DFT results

Crystal; Space group; Case; Functional; Result
Al5AsPSb3(010) slab; Imm2; 8.4 Å thick layer; r2SCAN+D3(BJ); calculated band gap 0.9 eV
Fe13Ge3; Pm-3m; Ag(Fe) defect (site 2 of 4), sublattice concentration 1/26; r²SCAN; energy of substitution 2.1 eV
WRu2; I41/amd; (001) surface, 17.6 Å film; WC; DOS near EF (about ±0.2 eV) 0.851 states/eV per atom
GaIn2PSb2; I-4m2; neutral Ga(Sb) defect, 30-atom cell, μi = μi(pure element); r2SCAN+D3(BJ); ΔEf 1.3 eV
AlSnV6; Pm-3; Cd(Al) defect, sublattice concentration 1/4; r2SCAN+SOC; DOS near EF (about ±0.4 eV) 1.271 states/eV per atom
Sc3GaO; -; (110) film, about 13 Å thick (on the ordered crystal's own axes), with Bi for the outermost Sc; HSE; DOS near EF (about ±0.2 eV) 0.270 states/eV per atom
F6NaSrV; P312; -; GGA-PBEsol; largest atomic spin magnetic moment 1.609 Bohr magnetons
In3Pd2Sr2; C2/m; -; HSE; calculated band gap 0.0 eV